Within r²SCAN+rVV10, the reaction [I]* + HfCl4 → Cl* + [I]HfCl3* at a full inhibitor layer of iodoethane (bound by EtI → C2H5* + I*; 1.7 per nm²), less one molecule per cell, on amorphous HfO2 surface bearing 6.7 OH groups per nm² (1.19 nm² cell) (remark: not checked against measurements; one patch of a glass that a learned potential made) is found to have an apparent activation energy relative to the separated reactants of -0.34 eV, a barrier height measured from the adsorbed state of 2.16 eV and an energy of the separated products relative to the separated reactants of 0.16 eV.

The reaction Si-O + H2O → Si-OH + H-O of one molecule with one Si-O bond in ZrSiO4 (amorphous) (at one 1.67 Å bond picked for a low transition state, with the attacked Si bonded to 4 O, and the leaving O to 1 Si and 2 Zr at angles of 98° and 105° to the bond) was studied in rev-vdW-DF2 on r²SCAN+rVV10 geometries (remark: barely checked against measurements; a learned potential made the glass; probably about 0.2 eV too low, to judge by coupled cluster on molecules; the search is unsure in glasses with a metal), where its ΔE‡ (relative to the separated gas molecule and glass) equals 0.08 eV.

Within optB88-vdW//r²SCAN+rVV10, the reaction O-[C4H12NSi]* + Ru(EtCp)2 → O-Ru(EtCp)* + [C4H12NSi]EtCp* (Ru(EtCp)2 = bis(ethylcyclopentadienyl)ruthenium) at a full inhibitor layer of bis(dimethylamino)dimethylsilane (bound by SiMe2(NMe2)2 + H* → SiC4H12N* + C2H7N; 2.0 per nm²), less one molecule per cell, on amorphous TiO2 with 4.1 OH per nm² (1.46 nm² cell) (remark: not checked against measurements; an unconfirmed saddle; one patch of a glass that a learned potential made) is found to have an apparent activation energy relative to the separated reactants of 2.24 eV and a barrier height measured from the adsorbed state of 3.51 eV.

Within r²SCAN on r²SCAN+rVV10 geometries, the reaction Si-N + HF → Si-F + H-N of one molecule with one Si-N bond in amorphous Si2N2O (at one 1.75 Å bond picked as typical, with the attacked Si bonded to 1 O and 3 N, and the leaving N to 3 Si at angles of 87° and 134° to the bond) (remark: barely checked against measurements; a learned potential made the glass; other bonds change too; probably about 0.2 eV too low, to judge by coupled cluster on molecules; the highest of 3 saddles) is found to have a ΔE‡ (relative to the separated gas molecule and glass) of 1.64 eV and an activation energy Ea from the lowest-energy pre-reaction state at the bond of 2.06 eV.

The reaction RuO4 → RuO3* + O* at a full inhibitor layer of N,N-dimethylaniline (bound by PhNMe2 → C8H10N* + ½ H2; 1.9 per nm²), less one molecule per cell, on bare Ru(0001) (1.57 nm² cell) was studied in rev-vdW-DF2//r²SCAN+rVV10 (remark: not checked against measurements; an unconfirmed saddle; its electronic state is in doubt), where its apparent activation energy relative to the separated reactants equals -4.92 eV and its shift of the transition-state energy by the inhibitor, inhibited less uninhibited surface, each at its best site equals -0.38 eV.

Within optB88-vdW//r²SCAN+rVV10, the reaction O-[C5H13O2Si]* + Hf(NMe2)4 → O-Hf(NMe2)3* + [C5H13O2Si]NMe2 (Hf(NMe2)4 = tetrakis(dimethylamido)hafnium) at a full inhibitor layer of trimethoxy(propyl)silane (bound by Si(nPr)(OMe)3 + H* → SiC5H13O2* + CH4O; 2.8 per nm²) on amorphous SiO2 surface bearing 4.1 OH groups per nm² (1.45 nm² cell) (remark: not checked against measurements; one patch of a glass that a learned potential made; the slab has a lower form) is found to have an apparent activation energy relative to the separated reactants of 1.94 eV, a barrier height measured from the adsorbed state of 2.88 eV, a reaction energy from the separated reactants to the adsorbed products of 0.82 eV and an energy of the separated products relative to the separated reactants of 0.26 eV.

Within optB88-vdW//r²SCAN+rVV10, the reaction MoCl5 → MoCl4* + Cl* at a full inhibitor layer of diethyl sulfide (bound by Et2S → C2H5S* + C2H5*; 2.6 per nm²), less one molecule per cell, on pristine Mo(110) (1.54 nm² cell) (remark: not checked against measurements; an unconfirmed saddle; the inhibitors move aside, over an unknown barrier; the reference layer relaxed to a lower form) is found to have an apparent activation energy relative to the separated reactants of -5.82 eV and a barrier height measured from the adsorbed state of 0.35 eV.

Within r²SCAN+rVV10, the reaction O-H* + Hf(NMe2)4 → O-Hf(NMe2)3* + HNMe2 (Hf(NMe2)4 = tetrakis(dimethylamido)hafnium) at a full inhibitor layer of aniline (bound by aniline + OH* → C6H6N* + H2O; 4.3 per nm²), less one molecule per cell, on amorphous InGaZnO4 with 6.9 OH per nm² (1.16 nm² cell) (remark: not checked against measurements; one patch of a glass that a learned potential made; the slab has a lower form) is found to have an apparent activation energy relative to the separated reactants of 0.02 eV, a barrier height measured from the adsorbed state of 0.93 eV, a shift of the transition-state energy by the inhibitor, inhibited less uninhibited surface, each at its best site of 2.00 eV, a reaction energy from the separated reactants to the adsorbed products of -0.68 eV and an energy of the separated products relative to the separated reactants of -0.71 eV.

The reaction O-H* + MoCl5 → O-MoCl4* + HCl at a full inhibitor layer of dichlorodimethylsilane (bound by SiMe2Cl2 + H* → SiC2H6Cl* + HCl; 3.6 per nm²) on amorphous Al2O3 surface bearing 7.2 OH groups per nm² (1.11 nm² cell) was studied in optB88-vdW//r²SCAN+rVV10 (remark: not checked against measurements; from a constrained structure, not a true saddle; one patch of a glass that a learned potential made; the slab has a lower form), where its apparent activation energy relative to the separated reactants equals 4.09 eV, its barrier height measured from the adsorbed state equals 4.75 eV and its shift of the transition-state energy by the inhibitor, inhibited less uninhibited surface, each at its best site equals 5.32 eV.

Within r²SCAN on r²SCAN+rVV10 geometries, the reaction Y-O + H2O → Y-OH + H-O of one molecule with one Y-O bond in Y2Si2O7 (amorphous) (at one 2.32 Å bond picked for a low transition state, with the attacked Y bonded to 8 O, and the leaving O to 1 Si and 2 Y at angles of 100° and 163° to the bond) (remark: barely checked against measurements; a learned potential made the glass; other bonds change too; probably about 0.2 eV too low, to judge by coupled cluster on molecules; the search is unsure in glasses with a metal; the attacked bond doesn't fully break) is found to have a ΔE‡ (relative to the separated gas molecule and glass) of -0.88 eV and an activation energy Ea from the lowest-energy pre-reaction state at the bond of 0.60 eV.

The reaction Si-N + H2O → Si-OH + H-N of one molecule with one Si-N bond in non-crystalline SiBCN with 8 atom % H (represented by Si28B24N54C8H10) (at one 1.74 Å bond picked as typical, with the attacked Si bonded to 4 N, and the leaving N to 1 B and 2 Si at angles of 116° and 121° to the bond) was studied in rev-vdW-DF2 on r²SCAN+rVV10 geometries (remark: barely checked against measurements; the glass is a bond-switching model; other bonds change too; this glass's gap and easiest reactions may be those of defects; probably about 0.2 eV too low, to judge by coupled cluster on molecules; the attacked bond doesn't fully break), where its ΔE‡ (relative to the separated gas molecule and glass) equals 1.23 eV and its activation energy Ea from the lowest-energy pre-reaction state at the bond equals 1.07 eV.

Within r²SCAN+rVV10, the reaction MoO2Cl2 → MoO2Cl* + Cl* at a full inhibitor layer of butylphosphonic acid (bound by BuPO3H2 → PC4H10O3* + ½ H2; 5.4 per nm²) on pristine W(110) (1.48 nm² cell) (remark: not checked against measurements; an inhibitor lifts off the surface, over an unknown barrier; from a constrained structure, not a true saddle; includes a rearrangement of the surface; the inhibitors move aside, over an unknown barrier; the top may be a constrained point on the way into the layer) is found to have an apparent activation energy relative to the separated reactants of 0.53 eV.